{"compound": "hexagonal GaPtZr", "space_group": "P6₃/mmc, no. 194", "system": "+0.75% uniaxial deformation along [112̄0]", "method": "HSE06", "D(E) averaged from about 0.2 eV below to about 0.2 eV above EF [states/eV per atom]": 0.485, "strain-induced change in total energy [meV per atom]": 0.780, "uniaxial stress (+ tensile, − compressive) [GPa]": 1.668}
{"compound": "hexagonal YP₂", "space_group": "P6/mmm, no. 191", "method": "WC", "D(E) averaged from about 0.2 eV below to about 0.2 eV above EF [states/eV per atom]": 0.372, "mean Fermi speed [10⁵ m/s]": 9.399}
{"compound": "Mg2Sc2Rh3", "space_group": "R-3m", "method": "HSE12", "D(E) averaged from about 0.2 eV below to about 0.2 eV above EF [states/eV per atom]": 0.303}
{"compound": "trigonal NiSe₂ (nickel diselenide)", "space_group": "P3̄m1, no. 164", "method": "r2SCAN+rVV10", "D(E) averaged from about 0.2 eV below to about 0.2 eV above EF [states/eV per atom]": 0.435, "mean Fermi speed [10⁵ m/s]": 4.841}
{"compound": "orthorhombic CoTaNb", "space_group": "Imma, no. 74", "system": "in the NbTaV lattice", "method": "WC", "D(E) averaged from about 0.2 eV below to about 0.2 eV above EF [states/eV per atom]": 1.396, "spin polarization around the Fermi energy [%]": -2.10, "largest local spin magnetic moment μ_spin [Bohr magnetons]": 0.375}
{"compound": "rhombohedral InGeTe₂", "space_group": "R3̄m, no. 166", "method": "r2SCAN+SOC", "D(E) averaged from about 0.2 eV below to about 0.2 eV above EF [states/eV per atom]": 0.386, "mean Fermi speed [10⁵ m/s]": 7.606}
{"compound": "trigonal TiTa₃N₂", "space_group": "P3m1, no. 156", "method": "optPBE-vdW", "D(E) averaged from about 0.2 eV below to about 0.2 eV above EF [states/eV per atom]": 0.443}
{"compound": "PdZn3", "space_group": "I4/mmm", "method": "N12", "D(E) averaged from about 0.2 eV below to about 0.2 eV above EF [states/eV per atom]": 0.207, "mean Fermi speed [10⁵ m/s]": 10.48}
{"compound": "cubic Rh₃Ti", "space_group": "Pm3̄m, no. 221", "method": "GGA-PBEsol", "D(E) averaged from about 0.2 eV below to about 0.2 eV above EF [states/eV per atom]": 0.931, "mean Fermi speed [10⁵ m/s]": 4.037, "direction-averaged ωp [eV]": 6.154, "(ρλ)_avg over directions [10⁻¹⁶ Ω m²]": 6.856}
{"compound": "trigonal Sn₂Au₂LaBa", "space_group": "P3̄m1, no. 164", "system": "+1% uniaxial deformation along [0001]", "method": "GGA-PBEsol", "D(E) averaged from about 0.2 eV below to about 0.2 eV above EF [states/eV per atom]": 0.462, "strain-induced change in total energy [meV per atom]": 0.228, "uniaxial stress (+ tensile, − compressive) [GPa]": 0.379}
{"compound": "cubic PtCo₃N", "space_group": "Pm3̄m, no. 221", "system": "+1% (001) biaxial strain", "method": "r²SCAN", "D(E) averaged from about 0.2 eV below to about 0.2 eV above EF [states/eV per atom]": 0.763, "spin polarization around the Fermi energy [%]": -79.95, "largest local spin magnetic moment μ_spin [Bohr magnetons]": 1.784, "strain-induced change in total energy [meV per atom]": 2.760, "avg. in-plane stress (+ = tension) [GPa]": 3.971}
{"compound": "rhombohedral Ge₃C", "space_group": "R3m, no. 160", "system": "-0.75% uniaxial deformation along [112̄0]", "method": "HISS", "D(E) averaged from about 0.2 eV below to about 0.2 eV above EF [states/eV per atom]": 0.050}
{"compound": "BaFe2C2", "space_group": "I4/mmm", "system": "-3% biaxial strain in the (001) plane", "method": "GGA-PBEsol", "D(E) averaged from about 0.2 eV below to about 0.2 eV above EF [states/eV per atom]": 0.875, "strain-induced change in total energy [meV per atom]": 26.45, "avg. in-plane stress (+ = tension) [GPa]": -9.986}
{"compound": "tetragonal Ti₂SiAsTe₂", "space_group": "P4̄m2, no. 115", "method": "r2SCAN+D3(BJ)", "D(E) averaged from about 0.2 eV below to about 0.2 eV above EF [states/eV per atom]": 0.326}
{"compound": "orthorhombic In₃Ir₂TiZr₂", "space_group": "Amm2, no. 38", "method": "v2-sregTM", "remark": "doubtful", "D(E) averaged from about 0.2 eV below to about 0.2 eV above EF [states/eV per atom]": 0.337}
{"compound": "trigonal ordered Hf₁.₅Zr₀.₅SnC", "space_group": "P3m1, no. 156", "method": "GGA-PBEsol", "D(E) averaged from about 0.2 eV below to about 0.2 eV above EF [states/eV per atom]": 0.370, "shear modulus (VRH average) [GPa]": 95.73, "VRH-averaged elastic modulus E [GPa]": 235.8, "single-crystal elastic constant C11 [GPa]": 258.9, "single-crystal elastic constant C12 [GPa]": 67.28, "single-crystal elastic constant C13 [GPa]": 100.8}